1. Ca5Mg4 [C2/m]: r2SCAN nearest neighbours (Mg–Mg) 3.05 Å, nearest neighbours (Ca–Mg) 3.33 Å
2. CuFe2Ni2 [C2/m, no. 12]: r2SCAN resistivity times mean free path along worst axis 9.44 ×10⁻¹⁶ Ω m², spin polarisation of current 71 %
3. BNiTa [Cmcm, no. 63]: r2SCAN reflectance (450 nm) 51 %, reflectance (550 nm) 52 %, reflectance (633 nm) 53 %, reflectance (650 nm) 54 %
4. Co3Mn4Rh [I4/mmm, no. 139]: r2SCAN interband ε2 (0.5 eV) 62, interband ε2 (0.75 eV) 28, interband ε2 (1 eV) 20, interband ε2 (1.25 eV) 15, interband ε2 (1.5 eV) 11, interband ε2 (2 eV) 17
5. CaCo4Ge4Sn2 [I-42m, no. 121]: r2SCAN field gradient Vzz (Ca) 1.70 ×10²¹ V/m², field gradient's asymmetry (Ca) 0.00, quadrupole coupling size (Ca) 1.67 MHz, highest NQR line (Ca) 0.359 MHz, field gradient Vzz (Co) 2.90 ×10²¹ V/m², field gradient's asymmetry (Co) 0.89
6. BaCa2Mg3 [P4/mmm, no. 123]: r2SCAN width of hyperbolic range 0.00 eV, mean interband ε2 from 800 to 2500 nm 21
7. MnTa2V3 [P63/mmc, no. 194]: r2SCAN mean interband ε2 from 800 to 2500 nm 43
8. CaLaGa2 [Amm2]: r2SCAN volume 27.3 Å³ per atom
9. RuSc4Zn3 [P4/mmm, no. 123], 99Ru Mössbauer spectrum: r2SCAN isomer shift against Ru metal (Ru) -0.04 mm/s, quadrupole coupling (Ru) 0.42 mm/s, field gradient Vzz (Ru) 5.39 ×10²¹ V/m², field gradient's asymmetry (Ru) 0.00
10. ClH6N2Zn [C2/c, no. 15]: r²SCAN+rVV10 field gradient Vzz (Zn) 12.9 ×10²¹ V/m², field gradient's asymmetry (Zn) 0.16, quadrupole coupling size (Zn) 38.1 MHz, highest NQR line (Zn) 11.4 MHz, field gradient Vzz (N) -4.37 ×10²¹ V/m², field gradient's asymmetry (N) 0.12
11. AgAs2AuSr2 [P-6m2, no. 187]: r²SCAN+rVV10 volume 24.4 Å³ per atom
12. IrNiO6Sr [P312, no. 149]: r²SCAN+U distance to the next valence band of its spin 0.00 eV
13. BaS4Sc2 [Pnma, no. 62]: r2SCAN mean Bader basin volume (Ba) 24.7 Å³, mean Bader basin volume (Sc) 10.4 Å³, mean Bader basin volume (S) 28.6 Å³
14. AgMgZn [Immm, no. 71]: r2SCAN electrons per atom (filled shells, Ag 4d) 9.9, band centre from the Fermi level (filled shells, Ag 4d) -5.38 eV, electrons per atom (filled shells, Zn 3d) 10, band centre from the Fermi level (filled shells, Zn 3d) -7.68 eV
15. Ba2Pt4In3Sn [P-4m2]: r2SCAN mean Bader basin volume (Ba) 25.8 Å³, mean Bader basin volume (Pt) 27.8 Å³, mean Bader basin volume (In) 19.9 Å³, mean Bader basin volume (Sn) 22.5 Å³
16. B2TiV2 [P4/mbm, no. 127]: r2SCAN states at the Fermi level per eV per atom of its element (Ti 3d) 0.77, states at the Fermi level per eV per atom of its element (V 3d) 1.03, states at the Fermi level per eV per atom of its element (B 2p) 0.12
17. YMg2Zn4 [Immm]: r2SCAN (remark: metallic, and in good metals electrons carry most of the heat) bulk over shear modulus 2.14, longitudinal sound speed 4.47 km/s, transverse sound speed 2.40 km/s, mean sound speed 2.68 km/s, Debye temperature 299 K, minimum lattice thermal conductivity 0.72 W/(m K)
18. RuCuZn4 [Cmmm]: r2SCAN colour CIELAB (L*) 75, colour CIELAB (a*) 1, colour CIELAB (b*) 5, colour CIELAB (C*) 5
19. Cu3Ni3S8 [R-3m, no. 166]: r2SCAN formation energy -0.34 eV per atom
20. Al2CS [I-42d]: r2SCAN bulk over shear modulus 1.62, longitudinal sound speed 9.08 km/s, transverse sound speed 5.28 km/s, mean sound speed 5.86 km/s, Debye temperature 704 K, minimum lattice thermal conductivity 1.8 W/(m K)
21. Al5Cu5Y2 [Pmmm, no. 47]: r2SCAN (remark: metallic, and in good metals electrons carry most of the heat) bulk over shear modulus 1.45, longitudinal sound speed 6.27 km/s, transverse sound speed 3.76 km/s, mean sound speed 4.16 km/s, Debye temperature 491 K, minimum lattice thermal conductivity 1.2 W/(m K)
22. BaCuF8Zn2 [P-1, no. 2]: r²SCAN+U other spins edge below the valence band top 0.33 eV, other spins edge above the conduction band bottom 1.60 eV
23. Au2GaScZn2 [P-3m1, no. 164]: r2SCAN interband ε2 (3 eV) 11, interband ε2 (5 eV) 6.7
24. Ca2SrZn3 [P4/mmm, no. 123]: r2SCAN states at the Fermi level 0.68 per eV per atom